First-principles data

With HSE06, we obtain for a substitutional Ce impurity at the Sc site (Ce_{Sc}) in ScAlTeO₆ in P3̄1c a (+/0) defect level above the top of the valence band of 2.89 eV and a (+/0) defect level below the bottom of the conduction band of 2.40 eV.
With r²SCAN+rVV10 with HSE06 band edges, we obtain for a vacancy on the H sublattice (V_{H}) in C₁₂H₁₂CdCl₂N₂O₂ in P1̄ (site 2i at 0.08 0.91 0.7) a (+/0) defect level above the top of the valence band of 2.09 eV, a (+/0) defect level below the bottom of the conduction band of 1.55 eV, a (0/-) defect level above the top of the valence band of 2.71 eV and a (0/-) defect level below the bottom of the conduction band of 0.93 eV.